crystal	symmetry	method	result
Li1 Na1 Rb1 Sb1	#160	HSE06	calculated least direct gap 0.72 eV; calculated band gap with spin-orbit coupling 0.48 eV; calculated least direct gap with spin-orbit coupling 0.53 eV
Ag1 Cu2 S1 Te1	#11	r2SCAN	resistivity times mean free path along worst axis 50.4 ×10⁻¹⁶ Ω m²
Cl12 Rh1 Sb1 Tl4	#123	r2SCAN+rVV10	field gradient Vzz (Tl) 2.61 ×10²¹ V/m²; field gradient's asymmetry (Tl) 0.81; field gradient Vzz (Rh) -1.50 ×10²¹ V/m²; field gradient's asymmetry (Rh) 0.00; field gradient Vzz (Sb) 3.21 ×10²¹ V/m²; field gradient's asymmetry (Sb) 0.00
Y4Ir3Ga	Pmm2	r2SCAN	states at Fermi level with spin-orbit coupling 0.59 per eV per atom